Simulation summary

Compound & Symmetry & System & Functional & Remark & Result \\
\hline
Ni3Cu2Al5 & P4/mmm & (110) surface, 6.2 Å film & GGA-PBE & - & near-Fermi-level density of states (DOS, window half-width ≈ 0.2 eV) 0.482 states/eV per atom \\
SrAg2Sn2 & I4/mmm & (100) surface, 9.2 Å film & vdW-DF2 & doubtful & near-Fermi-level density of states (DOS, window half-width ≈ 0.2 eV) 0.522 states/eV per atom \\
monoclinic N$_4$Ti$_3$Zr (010) & #12 & 7.6 Å thick & GGA-PBE & - & near-Fermi-level density of states (DOS, window half-width ≈ 0.2 eV) 0.507 states/eV per atom \\
alpha-MoB2 & P6/mmm & (11-20) surface, 10.6 Å film & r²SCAN & - & near-Fermi-level density of states (DOS, window half-width ≈ 0.2 eV) 0.479 states/eV per atom \\
HgTe & I-4m2 & (100) surface, 8.8 Å film & GGA-PBE & - & near-Fermi-level density of states (DOS, window half-width ≈ 0.2 eV) 0.369 states/eV per atom \\
orthorhombic N$_3$Ti$_2$Zr (010) & #71 & 4.4 Å thick & GGA-PBEsol & - & near-Fermi-level density of states (DOS, window half-width ≈ 0.2 eV) 0.512 states/eV per atom \\
L12 LaSn$_3$ (111) & #221 & 8.2 Å thick & GGA-PBEsol & doubtful & near-Fermi-level density of states (DOS, window half-width ≈ 0.2 eV) 0.453 states/eV per atom \\
orthorhombic Si$_2$TiZr & #31 & - & GGA-PBEsol & - & near-Fermi-level density of states (DOS, window half-width ≈ 0.2 eV) 0.291 states/eV per atom; shear modulus (VRH average) 101.9 GPa; Young's modulus (Voigt–Reuss–Hill average) 250.2 GPa \\